DFT results

Calculations on the vacancy-antimony pair (V_Ge–Sb_Si) in zincblende Si0.5Ge0.5 [F-43m] (ordered alloy phase) with HSE06 (remark: Sb_Si–v_Ge(-2) can rearrange into a lower defect; Sb_Si–v_Ge can rearrange into a lower defect; v_Ge(-3) can rearrange into a lower defect) yield a binding energy for n-type limit, E_F = E_c (energy released on pairing) of 1.92 eV.

With HSE06, we obtain for a randomly substituted solid solution of Y0.125Gd0.875TaO4 [C2/c] a theoretical band gap of 5.72 eV.